DFT results

With HSE06 on r²SCAN geometries, we obtain for an O atom (bonded to 2 Ga and 1 Zn at 1.82 to 2.00 Å) in amorphous oxide with a metal composition of In:Ga:Zn = 1:3:6 (defect-free, quenched sample 1) (remark: such values missed their lab check; a learned potential made the glass) a quadrupole coupling C_Q of ¹⁷O of 5.40 MHz.
With r²SCAN, we obtain for an O atom (bonded to 1 In and 2 Ga; 3.26 Å from the defect) at interstitial H (charge +1; as a hydroxyl; nearest metals Ga at 2.5 Å, In at 2.7 Å, Ga at 2.8 Å, Zn at 2.8 Å and In at 2.9 Å) in amorphous oxide with a metal composition of In:Ga:Zn = 2:2:1 (remark: not checked against measurements; a learned potential made the glass; without the cell's charged background, about 0.2 eV higher per unit of positive charge; with the core hole its sign may differ) an initial-state O 1s binding-energy shift (relative to its element's mean in the defect-free film) of 0.31 eV and an initial-state O 1s binding-energy shift (relative to the same atom without the defect) of 0.07 eV.
Calculations on polar orthorhombic (Pca21) Hf0.5Zr0.5O2 with Mg on 6.25% of the cation sites and compensating vacancies on 3.12% of the O sites (stress-free, one quasi-random Hf15Zr15Mg2O62 cell, single domain, axis 1 the long one and 3 along the polarization as counted from fluorite) with r²SCAN+rVV10 yield a clamped-ion piezoelectric constant e33 of 0.54 C/m², an internal-strain part of the piezoelectric constant e33 of -1.33 C/m² and a clamped-ion elastic constant C33 of 439 GPa.
Calculations on the step Al(CH3CH(CH2)CH3)Cl2* → AlCl2* + CH3CH(CH2)CH3* on the Al/Rh-terminated RhAl(110) surface with optB88-vdW//rev-vdW-DF2 (remark: this method puts whole depositions too far uphill) yield a reaction energy (each species adsorbed separately) of 0.17 eV.
Calculations on MoSi2(1 1 0) [I4/mmm] (C11b structure, 15.8 Å slab, relaxed in the 1×1 cell, cut between atomic planes 2.26 Å apart, with Mo and Si outermost on both sides, for the Mo atom 0.07 Å below the outermost atom) with r²SCAN yield an outward displacement from the bulk site of -0.09 Å, a lateral displacement from the bulk site of 0.00 Å, a Bader charge of 0.09 e and a shortest Mo-Si distance of 2.508 Å.
With r²SCAN+rVV10//rev-vdW-DF2, we obtain for Si-terminated IrSi(011) slab (axes b < a < c) carrying adsorbed IrCl(CO)3 (remark: the same calculation in rev-vdW-DF2 missed its lab check on binding energies; some starts fell apart, so it may be short-lived) a harmonic free energy of adsorption at 10 Pa (200 °C) of -2.03 eV, a harmonic free energy of adsorption at 10 Pa (300 °C) of -1.74 eV and a harmonic free energy of adsorption at 10 Pa (400 °C) of -1.46 eV.
Calculations on Si adatom layer on CoSi2(110) terminated by both Co and Si atoms (1.21 nm² cell) with rev-vdW-DF2 (remark: lies above a mixture of thinner and denser layers in rev-vdW-DF2) yield a work function (2.5 per nm²) of 4.91 eV, a mean Bader charge per adsorbate (2.5 per nm²) of 0.14 e, a work function (4.9 per nm²) of 4.78 eV, a mean Bader charge per adsorbate (4.9 per nm²) of 0.17 e, a work function (7.4 per nm²) of 4.79 eV and a mean Bader charge per adsorbate (7.4 per nm²) of 0.09 e.
With rev-vdW-DF2, we obtain for Ti(N(CH3)2)2(CH3)Cl adsorbed on Al-terminated γ-TiAl(110) (remark: this method missed its lab check) a formation energy (against Ti(s), CH4(g), NH3(g), HCl(g) and H2(g)) of -0.13 eV.